Calculated properties

Compound; Symmetry; Case; Method; Remark; Calculated bandgap [eV]; experimental value
IrSi2; Fm-3m, cubic; -; BEEF-vdW; -; 0.00; -
Lu8Fe2InGa5; I4/mmm, tetragonal; -; r2SCAN+rVV10; -; 0.00; -
CH6N3O4Re; P-1, triclinic; at 4 GPa; DD-RSH-CAM+SOC; -; 6.18; -
Sn; Cmcm, orthorhombic; biaxially strained by +1.5% in the (001) plane; HSE; doubtful: the k-points may have missed a band edge, or a crossing of bands; 0.36; unstrained Sn (α): band gap = 0.0 eV (0 K, direct)
Ba4Si2N4Br2ICl; P1, triclinic; cell parameters taken from Ba4C2N4Br2ICl; B3LYP; -; 3.81; -
Ag2ClI; P3m1, trigonal; under uniaxial strain of +1.5% in the [11-20] direction; GGA-PBEsol; -; 0.80; -
CuGaSi2O6; R3; at 10 GPa; WC; -; 0.57; -
CrAu5; C2/m, monoclinic; under uniaxial strain of -1% in the [001] direction; r²SCAN; -; 0.00; -